{"formula": "HfO8Ti2Zr", "sg": "I-4m2", "case": "(100) surface, 6.8 Å film", "xc": "DFT (PBE)", "ionization energy [eV]": 7.15}
{"formula": "AlBN2", "sg": "Pmc21", "case": "(010) surface, 5.0 Å film", "xc": "DFT (PBEsol)", "ionization energy [eV]": 5.23}